Simulation summary

otherwise H-covered Si(001)-2×1, reaction Si2H6(g) → SiH3* + SiH3* (dissociative adsorption) at the two atoms of one dimer (bare Si and bare Si), 2.36 nm² cell by HSE06-D3(BJ)//r²SCAN+rVV10 with a ωB97M-V cluster correction (remark: not checked against measurements) => adsorption energy before reaction (negative if bound) -0.57 eV, reaction energy (from the separated reactants to the product) -2.79 eV